DFT results

compound; functional; remark; separation work [J/m²]
cubic ScPt3(111)/hexagonal LiO(0001) junction; r2SCAN+rVV10; this method failed a lab check: work of separation; 1.78